DFT results

Crystal, Space group, Functional, "Formation energy of a 5 nm particle, from slabs that a learned potential alone relaxed [eV per atom]"
rhombohedral In3 Li3 Rh2, #160, "r²SCAN, with faces that PET-OMat relaxed and DFT didn't", -0.358